MoW2S6 in P6_3/mcm was studied in r²SCAN+rVV10, where its formation energy per atom equals -0.9 eV atom⁻¹.